Calculations on IrPdSi<sub>2</sub> in Pmm2 with DFT-LDA yield a computed E<sub>gap</sub> of 0.00 eV.

With r2SCAN+rVV10, we obtain for AgAu<sub>3</sub>In<sub>2</sub> in C2/m a density of states N(E) averaged over approximately E<sub>F</sub> ± 0.2 eV of 0.264 states/eV per atom.